{"compound": "Pt in place of one Ta atom 0.9 Å below the N-terminated ε-TaN(10-11) surface", "method": "r²SCAN+rVV10 on rescaled rev-vdW-DF2 geometries", "remark": "the same calculation in rev-vdW-DF2 missed its lab check on pure metals; a host atom moved far off its site", "formation energy of substitutional Pt on the Ta site (referenced to the elemental solids) [eV]": 2.26, "segregation energy ΔE_seg referenced to a like site 3.3 Å beneath the surface (negative values favour this site) [eV]": -1.83}
{"compound": "Si/Ti-terminated TiSi(210) with one outermost Si atom replaced by Ni", "system": "axes b < c < a", "method": "r²SCAN+rVV10 on rescaled rev-vdW-DF2 geometries", "remark": "the same calculation in rev-vdW-DF2 missed its lab check on pure metals", "substitutional formation energy referenced to ferromagnetic solid Ni and to solid Si [eV]": 2.04, "segregation energy ΔE_seg referenced to a like site 5.0 Å beneath the surface (negative values favour this site) [eV]": 1.10}
{"compound": "Ru-substituted tetragonal MoSi2(110) (one Mo site, 0.1 Å below the Mo/Si-terminated surface)", "method": "RPBE on rescaled rev-vdW-DF2 geometries", "remark": "the same calculation in rev-vdW-DF2 missed its lab check on pure metals", "formation energy of substitutional Ru on the Mo site (referenced to the elemental solids) [eV]": -1.07, "segregation energy ΔE_seg referenced to a like site 4.6 Å beneath the surface (negative values favour this site) [eV]": -1.43}
{"compound": "Al-terminated NiAl(100) with one Ni atom 1.4 Å below the surface replaced by Mg", "method": "r²SCAN+rVV10 on rescaled rev-vdW-DF2 geometries", "remark": "the same calculation in rev-vdW-DF2 missed its lab check on pure metals; the clean slab may be magnetic", "formation energy of substitutional Mg on the Ni site, referenced to solid Mg and ferromagnetic solid Ni [eV]": 2.11}
{"compound": "Ga in place of one Ni atom 5.2 Å below the ferromagnetic Ni(100) surface", "method": "rev-vdW-DF2", "remark": "this method missed its lab check on pure metals", "Ga_Ni defect formation energy with chemical potentials from gas-phase GaH3 minus 3/2 H2 for Ga and the ferromagnetic elemental solid for Ni [eV]": -2.53}
{"compound": "S in place of one Si atom 0.5 Å below the Si/Ti-terminated C54-TiSi2(131) surface", "system": "axes a < b < c", "method": "RPBE on rescaled rev-vdW-DF2 geometries", "remark": "the same calculation in rev-vdW-DF2 missed its lab check on pure metals; run without spin, though it may be magnetic", "incorporation energy of S in place of Si (vs. gaseous H2S less H2 for S, crystalline Si for the removed atom) [eV]": -0.32, "segregation energy ΔE_seg referenced to a like site 4.6 Å beneath the surface (negative values favour this site) [eV]": -0.62}